DFT results

the reactant complex of the gas-phase protolysis SiH(N(CH3)2)3 + HCl → SiHCl(N(CH3)2)2 + HN(CH3)2, singlet / ωB97X-D3(BJ) / d(H–N) for the bond formed by the reaction 1.14 Å / MBO of the H–N bond that forms in the reaction 0.60
addition reaction MoOCl3 + N2H4 → Mo(NH2NH)(OH)Cl3 in the gas phase / ωB97X-D3(BJ) / r_H–N (broken bond, product geometry) 3.98 Å / H-N Mayer BO (cleaved bond, product) 0.00 / length of the new molybdenum–nitrogen bond in the reaction product 2.02 Å / Mo–N Mayer bond order in the product (new bond) 1.56 / length of the new hydrogen–oxygen bond in the reaction product 0.97 Å / H–O Mayer bond order in the product (new bond) 0.92
the gas-phase reaction Mo(CO)5 + SiH3NHSiH3 → MoH(N(SiH3)2)(CO)5, second reactant: a molecular model of an imide bridge; surface modeled: silicon nitride / ωB97X-D3(BJ) (remark: the path may end in a higher isomer of the product) / r_H–N (broken bond, product geometry) 3.76 Å / H-N Mayer BO (cleaved bond, product) 0.02 / Mo–H Mayer bond order in the product (new bond) 0.68
addition reaction RuOF4 + N2H4 → Ru(NH2NH)(OH)F4 in the gas phase / ωB97X-D3(BJ) (remark: spin-contaminated) / r_H–N (broken bond, product geometry) 4.27 Å / H-N Mayer BO (cleaved bond, product) 0.00 / length of the new ruthenium–nitrogen bond in the reaction product 2.03 Å / Ru–N Mayer bond order in the product (new bond) 0.68 / length of the new hydrogen–oxygen bond in the reaction product 0.97 Å / H–O Mayer bond order in the product (new bond) 0.93